First-principles data

## lanthanum copper sulfide (LaCuS2) in #14, Mg substituting for Cu (Mg_Cu)
r²SCAN with HSE06 band edges results
remark: further charges may be stable
transition level above valence band (+1/0): 2.17 eV
transition level below conduction band (+1/0): 0.02 eV

## antiferroelectric PbZrO3, (001) face, Pb2O2-terminated, with O beneath, from the bulk band edges
HSE06 hybrid DFT results
electron affinity: 1.67 eV